La3PtRh2Sn3 in No. 157 | WC | mean density of states in a window of roughly ±0.4 eV centred on E_F: 0.533 states/eV per atom